Calculated properties

Crystal & Space group & Theory & Remark & Highest Γ-point phonon frequency [cm^-1] \\
\hline
TaNbBi2 & Pmm2 & PET-MAD-S 1.6 (machine-learned potential) & without LO-TO splitting & 229 \\
MgHg$_6$Te$_7$ & R3m & PET-MAD-S 1.6+D3(BJ) (machine-learned potential) & without LO-TO splitting & 268 \\